First-principles data

[HSE06] Li3NaH4 in Cmmm: calculated minimum vertical gap between the valence and conduction bands = 4.58 eV
[r²SCAN+rVV10] Rb2PdTe2 in Immm: heat of formation = -0.9 eV per atom
[DD-RSH-CAM with spin-orbit coupling] Al2BaSe4 in Cccm: calculated DD-RSH-CAM direct–fundamental gap difference E_g,dir − E_g = 0.21 eV
[r2SCAN] Y5Sn3 in P63/mcm, (0001) surface: E_vac − E_F = 2.6 eV
[r2SCAN] Mn3GeC in Pm-3m: heat of formation = -0.1 eV per atom
[evGW0] LiRbS in P4/nmm: calculated band gap = 4.9 eV
[r²SCAN+rVV10] PbS2 in I4/mcm: volume per atom = 23 Å³/atom
[PBE] (110)-oriented TlLa2 surface in I4/mmm: E_vac − E_F = 3.3 eV
[RPBE] (201)-oriented PbPt2Y2 surface in P4/mbm: carbon adsorption energy calculated with the RPBE functional = 3.33 eV, E_ads of CH3 (RPBE) = 0.70 eV, ΔE_C* − ΔE_CH3* from RPBE = 2.63 eV
[r²SCAN+rVV10] (100)-oriented tetragonal Mo2N surface: γ_surf = 2.4 J m⁻²
[r2SCAN] IrGaGe3 in P3121: magnetization M = 0.0 Bohr magnetons per atom
[PBE] MgScLa2 in Fm-3m: magnetization M = 0.0 Bohr magnetons per atom
[r²SCAN+rVV10] NiAs-type MgPo in P63/mmc: D_calc = 6.80 g/cm³, cohesive energy (E_coh) = 2.85 eV per atom; vs lab value: density = 6.7 g/cm³ (NiAs type, calculated from lattice parameters)
[r2SCAN] Sn6Nb6Pr in P6/mmm: D_calc = 8.32 g/cm³, ΔE vs. competing phases = -24 meV/atom, DOS at the Fermi level = 0.19 per eV per atom
[r2SCAN] MoNa3O4Cl in P4/nmm: D_calc = 2.98 g/cm³, ΔE vs. competing phases = 1 meV/atom, cohesive energy (E_coh) = 4.60 eV per atom
[VASP (PBEsol with hybrid band edges)] WSe2:Nb ([Nb] = 10^20.7 cm⁻³, growth temperature 1100 °C, anion share 0.6): log₁₀ of the valence-band hole concentration in cm⁻³ = 20.70, thermal ionisation energy of the acceptor = 0.139 eV, common logarithm of the solubility per cubic centimeter = 20.86, thermodynamic supersaturation = -0.107 eV